the monoclinic CoSiTi(010) surface [P2_1/m] (5.5 Å thick film) was studied in hybrid DFT (HSE06), where its work function Φ equals 4.5 eV. the tetragonal PtRu2Ti3(110) surface [P4/mmm] (8.8 Å thick film) was studied in DFT (r2SCAN), where its work function Φ equals 4.4 eV. the tetragonal Co4GaMn3(100) surface [I4/mmm] (7.9 Å thick film) was studied in DFT (r2SCAN), where its work function Φ equals 4.5 eV. The (110) surface of TaAuAg [P4/nmm] (4.0 Å film) was studied in HISS, where its work function Φ equals 4.3 eV. the tetragonal BaCuPdSb2(100) surface [P4/nmm] (9.3 Å thick film) was studied in DFT (PBEsol), where its work function Φ equals 3.8 eV. Within DFT (r2SCAN), the rhombohedral C4V3Zr(11-20) surface [R-3m] (6.0 Å thick film) is found to have a work function Φ of 3.8 eV. The (11-20) surface of Sm2CN2O2 [P-3m1] (9.5 Å film) was studied in DFT (PBEsol), where its work function Φ equals 3.7 eV. Within TASK, the orthorhombic K2PdTe2(100) surface [Immm] (12.0 Å thick film) is found to have a work function Φ of 3.0 eV.